formula, system, theory, remark, result
"Ge-doped InAlP₂ (P-4m2, 1.4×10²¹ cm⁻³, 12.5% of Al sites substituted)", "periodically doped ordered alloy, neutral impurities, r2SCAN cell parameters from before doping, excluding SOC", TASK on r2SCAN geometries, not checked against measurements, theoretical mean energy of the majority-spin impurity band in the gap (above the valence band edge) 1.87 eV; theoretical bottom of the majority-spin impurity band in the gap (above the valence band edge) 1.60 eV; theoretical top of the majority-spin impurity band in the gap (above the valence band edge) 1.97 eV; filling of the majority-spin impurity band in the gap 99 %; share on Ge of the majority-spin impurity band in the gap 29 %; share on Ge's neighbors of the majority-spin impurity band in the gap 47 %
3C-SiC (F-43m) with Cd on 1.56% of the Si sites (7.6×10²⁰ cm⁻³), "periodic array of neutral dopants, at the undoped r2SCAN lattice, no spin-orbit coupling", TASK on r2SCAN geometries, not checked against measurements; the valence band edge is ill-defined, theoretical mean energy of the majority-spin impurity band in the gap (above the valence band edge) 0.18 eV; theoretical bottom of the majority-spin impurity band in the gap (above the valence band edge) 0.07 eV; theoretical top of the majority-spin impurity band in the gap (above the valence band edge) 0.27 eV; filling of the majority-spin impurity band in the gap 100 %; share on Cd of the majority-spin impurity band in the gap 14 %; share on Cd's neighbors of the majority-spin impurity band in the gap 32 %
"monoclinic β polymorph of Ga₂O₃ (C2/m) with Ga-site Ta doping (site fraction 4.17%, dopant density 1.6×10²¹/cm³)", "charge-neutral periodic doping, site bonded to 6 oxygen atoms, cell fixed to the undoped r2SCAN lattice, dopant site symmetry m, no spin-orbit interaction", TASK on r2SCAN geometries, "not checked against measurements; dopant states pin the Fermi level, so the carrier count is an estimate", theoretical mean energy of the majority-spin impurity band in the gap (above the valence band edge) 4.00 eV; theoretical bottom of the majority-spin impurity band in the gap (above the valence band edge) 3.89 eV; theoretical top of the majority-spin impurity band in the gap (above the valence band edge) 4.05 eV; filling of the majority-spin impurity band in the gap 100 %; share on Ta of the majority-spin impurity band in the gap 78 %; share on Ta's neighbors of the majority-spin impurity band in the gap 9 %